Calculated properties

orthorhombic ordered BaGa<sub>0.25</sub>Al<sub>0.75</sub> [Pmm2, orthorhombic] by DFT (r2SCAN) → nearest-neighbour Ga–Al distance 2.62 Å, shortest Al–Al distance 2.65 Å, nearest-neighbour Ba–Al distance 3.52 Å, nearest-neighbour Ba–Ga distance 3.54 Å
orthorhombic rubidium copper chloride (Rb<sub>2</sub>CuCl<sub>4</sub>) [Cmce, orthorhombic] by r2SCAN+SOC → Cu orbital moment for magnetization along the a axis 0.029 Bohr magnetons, μ<sub>orb</sub> of Cu (spins ∥ b) 0.048 Bohr magnetons
tetragonal tantalum copper phosphide (Ta<sub>4</sub>CuP) [P4/mcc, tetragonal] by DFT (r2SCAN) → ΔH<sub>f</sub> -0.4 eV atom⁻¹
hexagonal TiNiGa intermetallic [P6<sub>3</sub>/mmc, hexagonal] by DFT (r2SCAN) → Re(ε) at 633 nm 0.13, ε″(633 nm) 18